Calculated properties

1. dissociation of adsorbed CH3C(CH)OH into adsorbed CH2C(CH)OH and H on Ru(10-11): harmonic transition-state theory on RPBE//rev-vdW-DF2 log10 of the forward rate coefficient in s⁻¹ at 200 °C 5.7, log10 of the forward rate coefficient in s⁻¹ at 300 °C 6.9, log10 of the forward rate coefficient in s⁻¹ at 400 °C 7.8, 300 °C reverse rate constant per site at unit coverages, log10(k/s⁻¹) 3.4
2. MoN* → Mo* + N* on Mo(111): harmonic transition-state theory on optB88-vdW//rev-vdW-DF2 (remark: the same calculation in rev-vdW-DF2 missed its lab check on barriers) log10 of the forward rate coefficient in s⁻¹ at 200 °C 4.7, log10 of the forward rate coefficient in s⁻¹ at 300 °C 6.2, log10 of the forward rate coefficient in s⁻¹ at 400 °C 7.2, 300 °C reverse rate constant per site at unit coverages, log10(k/s⁻¹) 3.6